Simulation summary

According to r2SCAN+rVV10, KIn9As8Te2 [I-4m2] has a magnetization M of 0.0 Bohr magnetons per atom.
At the r2SCAN+rVV10 level, KSc3O5 [P21/m] shows a magnetization M of 0.0 Bohr magnetons per atom.
At the r2SCAN level, AlPaO4 [I41/amd] shows a magnetization M of 0.0 Bohr magnetons per atom.
According to r2SCAN, RuBe2H6 [R-3] has a magnetization M of 0.0 Bohr magnetons per atom.